At the r2SCAN meta-GGA level, KZn2(BO3)Br2 (R32, rhombohedral) shows a density of 3.19 g/cc, an energy relative to competing phases of -10 meV atom⁻¹ and a cohesive energy of the solid of 4.28 eV atom⁻¹.
At the r2SCAN meta-GGA level, SrS2 (I4/mcm) shows a density of 3.49 g/cc, an energy relative to competing phases of 22 meV atom⁻¹ and a cohesive energy of the solid of 4.19 eV atom⁻¹.
At the r²SCAN+U with the gap of HSE06, with independent particles level, CrYO$_{4}$ (I4$_{1}$/a, #88) shows an Im(ñ) of the film at 248 nm of 0.61 and a 248 nm refractive index (RI) of the film of 2.35.
At the r2SCAN meta-GGA level, La$_{2}$SiP (Cmcm, #63) shows an average volume per atom of 27 A^3/atom.